Formula, Space group, Method, Mean bond length between the N site and its 4 nearest neighbours [Å]
AlIn₃Ga₄N₆Sb₂, Pm, DFT (r2SCAN), 2.066